Formula  Method  Remark  Binding energy of the free neutral atom to the sheet (positive if bound) [eV]
adsorbed N atom (N_ad) on free-standing monolayer 1T-SnSe2  rev-vdW-DF2  the same atoms are lower as another defect; not checked against measurements  2.59